First-principles data

MnCoZn<sub>2</sub> (space group I4/mmm), under 6 GPa / DFT (PBEsol) / magnetic moment 1.06 μB/atom